Simulation summary

formula	symmetry	system	functional	result
As8 Te9	#166	-1% biaxial strain in the (0001) plane	PBE+D3(BJ)	strain normal to the (0001) plane 1.134 %
CdHgAsCl	P3m1	at 0.5 GPa	DFT (PBE)	lattice constant a 4.507 Å; lattice constant c 7.045 Å; density 5.674 g/cm³; mean distance to the nearest neighbour 2.630 Å; mean distance from the As site to its 4 nearest neighbours 2.599 Å
Pd	Fm-3m	-	LDA (VWN)	density of states within about 0.2 eV of the Fermi level 2.244 states/eV per atom; mean Fermi velocity 2.791 10⁵ m/s
Ge1 Hf1 O8 Si1 Zr1	#119	+3.6% biaxial strain in the (001) plane	DFT (PBE)	lattice constant a 6.956 Å; lattice constant c 6.040 Å; density 5.664 g/cm³; mean distance to the nearest neighbour 1.796 Å; shortest distance from O to its first shell of neighbours 1.655 Å; longest distance from O to its first shell of neighbours 1.768 Å